Calculations on a neutral Pd vacancy defect (VPd) (site 2 of 2) in Pd₃AgS₄ (P4₂/m, tetragonal) (32-atom cell) with r²SCAN yield a mean outward NN displacement Δr around the defect of 0.010 Å and a maximum host-atom displacement of 0.123 Å.